[r2SCAN+rVV10] teepleite (BClH4Na2O4): formation energy = -1.7 eV/atom
[r2SCAN] Ba4GaO(10-1) in P21/m: surface energy γ = 0.3 J/m2
[r2SCAN+U] Co3Al2Si3O12 in Ia-3d: ρ_calc = 4.48 g/cm3, energy relative to competing phases = 13 meV per atom
[r2SCAN+rVV10] Br6K2Tc in Fm-3m: net spin moment = 0.0 Bohr magnetons per atom
[G0W0@r2SCAN] NSiTi3 in Cmcm: inelastic lifetime τ of 2 eV electrons in the G0W0 approximation = 5.5 fs, electron IMFP at 2 eV (G0W0) = 1.2 nm, electron IMFP at 5 eV (G0W0) = 0.3 nm, quasihole lifetime at 2 eV from one-shot GW = 5.5 fs, inelastic scattering length of holes at 2 eV in the G0W0 approximation = 1.4 nm
[r2SCAN] Ag2CdGeS4 in I-4: ρ_calc = 4.76 g/cm3, energy relative to competing phases = -9 meV per atom, energy of cohesion = 3.26 eV/atom [lab value: Ag2CdGeS4 (orthorhombic): density 4.827 g/cm³ (calculated from X-ray cell)]
[r2SCAN] BaKO6Ta2 in Fm-3m: volume per atom = 13 Å³/atom
[HSE06] Cu3S3Tb in R-3 (remark: 4f levels left out): calculated band-gap energy = 2.1 eV [lab value: Cu3S3Tb (trigonal, P-3): band gap 1.62 eV (conductivity)]